DFT results

When an O atom (bonded to 2 In and 1 Ga; 3.30 Å from the defect) at interstitial H (charge +1; as a hydroxyl; nearest metals Zn at 2.4 Å, Zn at 2.5 Å, Ga at 2.6 Å, In at 2.8 Å and Zn at 2.8 Å) in a-InGaZnO<sub>4</sub> model prepared by cooling at 270 K/ps is calculated with r²SCAN (remark: such values missed their lab check; a learned potential made the glass; includes a lasting rearrangement of the glass), the NQCC C_Q for ¹⁷O is 5.00 MHz and the quadrupolar asymmetry parameter η<sub>Q</sub> is 0.53.